TiTaMnPt (F-43m) | RPA@PBEsol (remark: doubtful: it includes the strain energy of another functional's geometry) | enthalpy of formation -0.38 eV/atom
chalcopyrite zinc tin arsenide (I-42d), +1% (001) biaxial strain | PET-MAD-S 1.6 (machine-learned potential) (remark: without LO-TO splitting) | highest phonon wavenumber at q = 0 (without LO–TO splitting) 231 cm⁻¹
Ba6SnGeO2 (Fm-3m) | vdW-DF3-opt1 (remark: doubtful: the cell and its end members may not have kept one structure) | mixing energy relative to Ba3SnO and Ba3GeO in the Pm-3m structure 2.431 meV atom⁻¹
Ta2FeCoPt4 (Cmmm), constrained to the Ta2FeCoNi4 lattice | PBEsol+DMFT | long-time d-shell moment in the paramagnet (maximum over sites) 1.293 Bohr magnetons | maximum short-time (τ = 0) d-shell moment 2.019 Bohr magnetons | effective mass enhancement 2.437
BaSrCu3O5 (Amm2), -2% biaxial strain in the (001) plane | GGA-PBEsol (remark: without LO-TO splitting) | highest phonon wavenumber at q = 0 (without LO–TO splitting) 574 cm⁻¹
YVCu2Te4 (P2/m) | r²SCAN | enthalpy of formation -0.67 eV/atom
KLaZr2O6 (P4/mmm) | GGA-PBEsol | enthalpy of formation -3.28 eV/atom
Ta2NbRh9 (P-3m1) | GGA-PBEsol | C33 563.5 GPa | C44 154.0 GPa | Poisson's ratio (Hill) 0.254 | polycrystalline P-wave velocity 6.212 km s⁻¹ | vt (polycrystal) 3.568 km s⁻¹ | θD^el 487.1 K